Calculated properties

methylated amorphous SiO<sub>2</sub> with 2.8 Si-CH<sub>3</sub>/nm² and 1.4 OH/nm² (model of SiOCH), reaction Mo(CO)6 → Mo(CO)5* + CO, surface cell area 1.45 nm² | r2SCAN+rVV10 (remark: one patch of a glass that a learned potential made; the slab may have a lower form) | Mo-O distance at the transition state (a bond that the reaction forms) 2.89 Å | Mo-C distance at the transition state (a bond that the reaction breaks) 3.10 Å | lower bound on the transition state's imaginary frequency 87 cm-1 | zero-point correction to the transition-state energy (relative to the separated reactants) -0.03 eV
OH-terminated amorphous HfO<sub>2</sub> (6.7 OH nm⁻²), reaction MoF6 → MoF5* + F* (with one of the surface's O pulled off it and onto the Mo in the product's settled form), surface cell area 1.19 nm² | r2SCAN+rVV10 (remark: one patch of a glass that a learned potential made; other bonds change too) | Mo-O distance at the transition state (a bond that the reaction forms) 1.75 Å | F-Hf distance at the transition state (a bond that the reaction forms) 3.12 Å | Mo-F distance at the transition state (a bond that the reaction breaks) 2.14 Å | lower bound on the transition state's imaginary frequency 54 cm-1 | zero-point correction to the transition-state energy (relative to the separated reactants) 0.04 eV